Simulation summary

crystal  space group  theory  remark  result
triclinic DyB3O6  P1  HSE06  4f levels left out  theoretical minimum direct band gap 7.24 eV
monoclinic Pt2BPS2  P21  HSE06  -  theoretical energy band gap 0.93 eV